Simulation summary

compound & space group & case & functional & remark & result \\
\hline
4H-SiC & - & native C interstitial paired with Mg replacing Si, in its lowest form at each charge & HSE06 hybrid DFT & not checked against measurements & relaxation volume (charge 0) 17.3 Å³; slope of the formation energy with tensile biaxial strain in the (001) plane (charge 0) -451 meV/%; slope of the formation energy with tensile strain under uniaxial stress along [100] (charge 0, minimum over orientations) -279 meV/%; slope of the formation energy with tensile strain under uniaxial stress along [100] (charge 0, maximum over orientations) -117 meV/% \\
wurtzite GaN & P6$_3$mc & interstitial H atom paired with Sn replacing Ga, in its lowest form at each charge & DD-r2SCAN & the pair may not be bound; not checked against measurements & relaxation volume (charge +2, Fermi level at the valence band top) 11.1 Å³; relaxation volume (charge +2, Fermi level at the conduction band bottom) 23.1 Å³; slope of the formation energy with tensile biaxial strain in the (001) plane (charge +2, Fermi level at the valence band top) -266 meV/%; slope of the formation energy with tensile strain under uniaxial stress along [100] (charge +2, Fermi level at the valence band top, minimum over orientations) -121 meV/%; slope of the formation energy with tensile strain under uniaxial stress along [100] (charge +2, Fermi level at the valence band top, maximum over orientations) -69 meV/% \\
β-Ga$_2$O$_3$ & - & interstitial H atom paired with Fe replacing Ga, in its lowest form at each charge & DD-r2SCAN & not checked against measurements & relaxation volume (charge +1, Fermi level at the valence band top) 4.5 Å³; relaxation volume (charge +1, Fermi level at the conduction band bottom) 11.7 Å³ \\
theta-Al2O3 & C2/m & C on O's site next to a vacancy of O, in the lowest form on its migration path & HSE06 hybrid DFT & depends on the cell's size; not checked against measurements & relaxation volume (charge 0) 3.0 Å³ \\
HfSiO$_4$ & I4$_1$/amd & Ti replacing Hf paired with B replacing Si, in its lowest form at each charge & DD-r2SCAN & the pair may not be bound; not checked against measurements & relaxation volume (charge -2, Fermi level at the valence band top) -5.8 Å³; relaxation volume (charge -2, Fermi level at the conduction band bottom) -13.6 Å³ \\
low quartz (SiO$_2$) & - & interstitial Li atom paired with Ge replacing Si, in its lowest form at each charge & DD-r2SCAN & not checked against measurements & relaxation volume (charge +1, Fermi level at the valence band top) 6.5 Å³; relaxation volume (charge +1, Fermi level at the conduction band bottom) 27.2 Å³; slope of the formation energy with tensile biaxial strain in the (001) plane (charge +1, Fermi level at the valence band top) -33 meV/%; slope of the formation energy with tensile strain under uniaxial stress along [100] (charge +1, Fermi level at the valence band top, minimum over orientations) -23 meV/%; slope of the formation energy with tensile strain under uniaxial stress along [100] (charge +1, Fermi level at the valence band top, maximum over orientations) -2 meV/% \\
zinc blende GaAs & F-43m & Te replacing As paired with Mg replacing Ga, in its lowest form at each charge & HSE06 hybrid DFT & - & relaxation volume (charge 0) 18.6 Å³; slope of the formation energy with tensile biaxial strain in the (001) plane (charge 0) -96 meV/%; slope of the formation energy with tensile strain under uniaxial stress along [110] (charge 0, minimum over orientations) -54 meV/%; slope of the formation energy with tensile strain under uniaxial stress along [110] (charge 0, maximum over orientations) -40 meV/% \\
monoclinic HfO$_2$ & - & Ta replacing Hf paired with Ca replacing Hf, in its lowest form at each charge & HSE06 hybrid DFT & not checked against measurements & relaxation volume (charge -1, Fermi level at the valence band top) 3.9 Å³; relaxation volume (charge -1, Fermi level at the conduction band bottom) 3.8 Å³; slope of the formation energy with tensile biaxial strain in the (001) plane (charge -1, Fermi level at the valence band top) -114 meV/%; slope of the formation energy with tensile strain under uniaxial stress along [100] (charge -1, Fermi level at the valence band top) -69 meV/% \\
monoclinic ZrO$_2$ & P2$_1$/c & Y replacing Zr paired with C replacing O, in its lowest form at each charge & HSE06 hybrid DFT & not checked against measurements & relaxation volume (charge +2, Fermi level at the valence band top) 4.4 Å³; relaxation volume (charge +2, Fermi level at the conduction band bottom) 3.3 Å³ \\
hexagonal La2O3 & P-3m1 & N on O's site next to Zr on La's site, in its lowest form at each charge & HSE06 hybrid DFT & not checked against measurements & relaxation volume (charge 0) -2.5 Å³; slope of the formation energy with tensile biaxial strain in the (001) plane (charge 0) 74 meV/%; slope of the formation energy with tensile strain under uniaxial stress along [100] (charge 0) 13 meV/% \\